## amorphous InGaZnO4 with 6.9 OH per nm², etch step *In + *OH + HF(g) + HF(g) → *In-F + HF(g) + H2O(g) (HF turning OH into H2O, with a second HF as the proton's relay, with its F going to In), 1.16 nm² cell
r2SCAN+rVV10 results
remark: one patch of a glass that a learned potential made; the saddle covers only a later part of the step; the surface is metastable, as it has a lower form
oxygen-zinc distance in the transition-state geometry, for the bond that breaks: 3.70 angstrom
minimum possible magnitude of the TS imaginary frequency: 52 1/cm